Computed values

Task: estimate the PBE0-D3(BJ)//ωB97X-D3(BJ) result for the gas-phase dissociative ionization e⁻ + SiBr(OMe) → SiBr + OCH3⁺ (rearranged) + 2 e⁻ (remark: not checked against measurements).
Answer: thermochemical onset at 0 K 11.88 eV

Q: What does DD-PBE0 give for molecular O2 at an interstitial site in a-In-Zn-O (In:Zn atomic ratio 5:1) (adjacent to a void, where the charge 0 state is a triplet O2 molecule with no metal bound to either O) (remark: a learned potential made the glass; not checked against measurements, and a related check on crystals missed; one site in one model; includes a lasting rearrangement of the glass)?
A: The (0/2−) transition level below the conduction band is 0.22 eV and the (1−/2−) double acceptor level below the conduction band is 0.13 eV.

Task: estimate the HSE06 (relaxed in HSE06) result for an O vacancy in amorphous In-Ga-Zn oxide (In:Ga:Zn = 3:1:2) (168-atom sample no. 4, Fermi level at the conduction band minimum, against ½O2) (remark: a learned potential made the glass; not checked against measurements; corrected for the glass's own relaxation).
Answer: formation plus migration energy for long-range diffusion, from the lowest-energy site, charge state +2 3.12 eV

Q: What does r²SCAN+rVV10 give for a free-standing HfO2 slab (parent phase: polar orthorhombic Pca21, orientation: (111), cation layers: 3) (polar axis ∥ c, double-sided H2O adsorption at 4 per 45 Å² per face) (remark: not checked against measurements)?
A: The cation layer 1–2 spacing (numbering from the +P face) is 2.967 Å and the cation layer 2–3 spacing (numbering from the +P face) is 2.948 Å.

Q: What does r2SCAN give for wurtzite GaN with Y on 33.3% of the cation sites ((0001) film at 0% biaxial strain, one quasi-random Ga32Y16N48 cell, uniform polarization reversal through the layered hexagonal structure) (remark: not checked against measurements)?
A: The polarisation switching barrier is 322.8 meV per formula unit and the energy of the switched state relative to the initial state, with the dopant sites unchanged is 0.5 meV per formula unit.

Q: What does LAK on r²SCAN geometries give for an O atom (bonded to 2 In and 1 Zn; 3.34 Å from the defect) at interstitial H (charge +1; as a hydroxyl; nearest metals Zn at 2.5 Å, Zn at 2.5 Å, In at 2.8 Å, In at 2.9 Å and In at 3.1 Å) in amorphous In-Zn-O with In:Zn = 1:1 (remark: such values missed their lab check; a learned potential made the glass)?
A: The nuclear quadrupole coupling constant C_Q of ¹⁷O is 4.02 MHz.

Task: estimate the ωB97X-D3(BJ) result for gaseous PMe2(OSiMe3) (name: dimethyl(trimethylsiloxy)phosphine).
Answer: zero point energy (ZPE) 5.235 eV

Task: estimate the r2SCAN result for a free-standing [2-1-10] nanowire (d = 0.92 nm) of hexagonal NTa (#187) (18 atoms per unit cell, composition Ta9N9) (remark: magnetic here, unlike the bulk, perhaps spuriously).
Answer: mean relative bond-length change Δd/d_0 on relaxing the ideal bulk-truncated structure -2.9 % and maximum internuclear distance across the wire 8.6 Å

Task: estimate the LAK on r²SCAN geometries result for an O atom (bonded to 2 Ga and 1 Zn at 1.81 to 2.02 Å) in amorphous In-Ga-Zn oxide (In:Ga:Zn = 1:3:6) (defect-free, quenched sample 1) (remark: such values missed their lab check; a learned potential made the glass; the sign means little, as η is near 1).
Answer: nuclear quadrupole coupling constant C_Q of ¹⁷O -3.83 MHz

Q: What does rev-vdW-DF2 give for an adlayer of CHC on Al/Rh-terminated RhAl(110) (1.01 nm² cell) (remark: not checked against measurements)?
A: The E_form per adsorbate (mean, 8.9 nm⁻², reference states CH4(g), H2(g)) is 3.98 eV and the E_form per adsorbate (mean, 11.9 nm⁻², reference states CH4(g), H2(g)) is 4.38 eV.

Task: estimate the transition-state theory on rev-vdW-DF2//r²SCAN+rVV10 result for the reaction O-H* + MoOCl4 → O-MoOCl3* + HCl on hydroxylated m-ZrO2(-111) with 4.5 × 10¹⁴ bridging OH/cm² (surface cell area 1.33 nm², p = 10 Pa) (remark: this method missed its lab check on sticking probabilities; a lower path may exist; includes a rearrangement of the surface).
Answer: Arrhenius activation energy at 250 °C, relative to the adsorbed state 0.35 eV and log10(k/s⁻¹) from the adsorbed state at 250 °C 9.5

Task: estimate the PBE0-D3(BJ)//ωB97X-D3(BJ) result for the fragmentation of gaseous SiF3(O2CH) into SiF3 and O2CH⁻ upon electron capture (remark: not checked against measurements).
Answer: thermochemical onset at 0 K 1.79 eV